Simulation summary

AlN, titanium-oxygen pair (Ti$_\text{Al}$–O$_\text{N}$), charge -1, spin 3/2, about C1 symmetry, nucleus: Al with 3 N at 1.90 to 1.95 Å and 1 O at 1.91 Å, 2.85 Å from the atom with the most spin | DD-PBE0 on HSE06 geometries (remark: the isotropic part lacks core polarization) | isotropic hyperfine parameter a for ²⁷Al 42.8 MHz | ²⁷Al dipolar hyperfine coupling b (A$_{∥}$ = a$_{iso}$ + 2b) 5.66 MHz